Computed values

Pd in place of one Ni atom 0.1 Å below the Ni/Si-terminated NiSi(010) surface, axes b < a < c
functional: RPBE on rescaled rev-vdW-DF2 geometries
remark: the same calculation in rev-vdW-DF2 missed its lab check on pure metals
energy to replace one nickel atom with palladium, using solid palladium and ferromagnetic solid nickel as reservoirs: -0.38 eV
segregation energy relative to the equivalent site 5.0 Å below the surface (negative if this site is favored): -0.59 eV

Ru(10-11) with one Ru atom 2.3 Å below the surface replaced by Ga
functional: RPBE on rescaled rev-vdW-DF2 geometries
remark: the same calculation in rev-vdW-DF2 missed its lab check on pure metals
substitution energy of Ga for Ru (Ga referenced to gas-phase GaH<sub>3</sub> minus 3/2 H<sub>2</sub>, Ru to solid Ru): -1.02 eV
segregation energy relative to the equivalent site 4.4 Å below the surface (negative if this site is favored): 0.18 eV

Sb substituting for one Mo atom at a depth of 1.2 Å in Si-terminated hexagonal MoSi<sub>2</sub>(10-11), Sb moves off-site on relaxation
functional: BEEF-vdW on rescaled rev-vdW-DF2 geometries
remark: the same calculation in rev-vdW-DF2 missed its lab check on pure metals; metastable, as the impurity lies lower away from the site
substitution energy of Sb for Mo (Sb referenced to gas-phase SbH<sub>3</sub> minus 3/2 H<sub>2</sub>, Mo to solid Mo): 0.33 eV
segregation energy relative to the equivalent site 4.6 Å below the surface (negative if this site is favored): -4.30 eV

one Pd atom replacing an N atom in the topmost plane of the TiN(100) surface, Pd moves off-site on relaxation
functional: r2SCAN+rVV10 on rescaled rev-vdW-DF2 geometries
remark: the same calculation in rev-vdW-DF2 missed its lab check on pure metals
E<sub>subst</sub>(Pd_N) relative to Pd(s) and NH<sub>3</sub>(g) − 3/2 H<sub>2</sub>: 1.97 eV
segregation energy relative to the equivalent site 4.3 Å below the surface (negative if this site is favored): -4.56 eV

substitutional P at the Si site 5.0 Å below the Si/Ti-terminated TiSi(210) surface, a > c > b
functional: rev-vdW-DF2
remark: this method missed its lab check on pure metals
substitution energy of P for Si (P referenced to gas-phase PH<sub>3</sub> minus 3/2 H<sub>2</sub>, Si to solid Si): -0.84 eV

Ta_Ni in FM Ni(100) (site depth 5.2 Å)
functional: BEEF-vdW on rescaled rev-vdW-DF2 geometries
remark: the same calculation in rev-vdW-DF2 missed its lab check on pure metals
energy to replace one nickel atom with tantalum, using solid tantalum and ferromagnetic solid nickel as reservoirs: -0.90 eV

S in place of one Si atom 0.4 Å below the Si-terminated ZrSi2(021) surface, axes c < a < b
functional: RPBE on rescaled rev-vdW-DF2 geometries
remark: the same calculation in rev-vdW-DF2 missed its lab check on pure metals
reaction energy for substituting S for Si, consuming H<sub>2</sub>S(g) and releasing H<sub>2</sub>(g) and Si(s): -1.14 eV
segregation energy relative to the equivalent site 5.3 Å below the surface (negative if this site is favored): -1.66 eV

substitutional Pd at the Ti site 0.6 Å below the Si/Ti-terminated C54-TiSi<sub>2</sub>(131) surface, a < b < c setting
functional: BEEF-vdW on rescaled rev-vdW-DF2 geometries
remark: the same calculation in rev-vdW-DF2 missed its lab check on pure metals
E<sub>f</sub>(Pd_Ti) with respect to solid Pd and Ti: 0.51 eV
segregation energy relative to the equivalent site 4.6 Å below the surface (negative if this site is favored): -0.76 eV